formula, symmetry, case, method, γ_surf [J/m^2]
CaYSc4O8, Pmn21, (021) surface, DFT-r2SCAN, 1.3
Mo2Se3S, R3m, (0001) surface, DFT-r2SCAN, 0.0